Computed values

harmonic transition-state theory on rev-vdW-DF2 predicts that the reaction MoCp(CO)2(NO)* → Mo(CO)2(NO)* + (Cp)* on Mo(110) precovered with 1.1 (Cp) per nm² (surface cell area 1.75 nm²) (remark: this method missed its lab check on clean surfaces' barriers; DFT didn't follow the whole path; may be too fast, as any rise to the separated fragments isn't counted) has a log10 of the unblocked reaction probability per gas-surface encounter at 300 °C (no blocking by the layer) of 0.0.

harmonic transition-state theory on optB88-vdW//rev-vdW-DF2 predicts that the reaction Cu(hfac)2* → Cu(hfac)* + hfac* on Al-terminated θ-CuAl2(001) precovered with 2.7 CH3 per nm² (1.83 nm² cell, hfac: hexafluoroacetylacetonate) (remark: the same calculation in rev-vdW-DF2 missed its lab check on clean surfaces' barriers; the saddle has no imaginary mode on a rigid slab; the surface itself rearranges; may be too fast, as any rise to the separated fragments isn't counted) has a log10 of the unblocked reaction probability per gas-surface encounter at 300 °C (no blocking by the layer) of 0.0.